compound  system  functional  remark  result
aqueous cleavage of the Si-O bond of Si-OH at a corner of the cage Si4O6, whose other corners bear H (a cluster model of SiO2) by HF  associative attack at 1 molar etchant, with 3 more water molecules included explicitly  PBE0-D3(BJ)/SMD//B3LYP-D4  this method missed its lab check  Gibbs free energy of the product complex relative to the separated reactants at 25 °C 33.1 kJ mol⁻¹
amorphous indium zinc oxide with an atomic In:Zn ratio of 1:1  O atom (bonded to 1 In and 3 Zn; 3.59 Å from the defect) at interstitial H (charge +1; as a hydroxyl; nearest metals Zn at 2.5 Å, Zn at 2.5 Å, In at 2.7 Å, In at 3.0 Å and In at 3.0 Å)  LAK on r²SCAN geometries  such values missed their lab check; a learned potential made the glass  NQCC C_Q for ¹⁷O 2.14 MHz
4H-silicon carbide  S atom occupying a C lattice site neighboring a vacant Si site (S_C–Va_Si), hk pair with h on the C sublattice and k on the Si sublattice, net magnetic moment 1 μB when the charge is -1 and 0 μB when it is -2  DD-r²SCAN  such values missed their lab check  relaxation energy in charge state -1, from the equilibrium geometry of charge state -2 0.41 eV; Huang–Rhys factor in charge state -1, starting from the geometry of charge state -2 5.7; ħω_eff, charge state q = -1, along the -1/-2 configuration coordinate 64 meV; relaxation energy in charge state -2, from the equilibrium geometry of charge state -1 0.43 eV; Huang–Rhys factor in charge state -2, starting from the geometry of charge state -1 5.8; ħω_eff, charge state q = -2, along the -1/-2 configuration coordinate 68 meV
bare monoclinic HfO2(001)  F atom (bonded to B, and to Hf of the surface; F-B 1.57 Å, F-surface Hf 2.08 Å) of intact adsorbed BF3, coverage 0.95 per nm²  r²SCAN+rVV10  the surface is metastable, as it has a lower form; partly dissociated, with a bond stretched by over 18%; at best metastable, as a reacted form is lower; a bond of the surface opens  z − z(top heavy atom of the adsorbate-free surface) 0.6 Å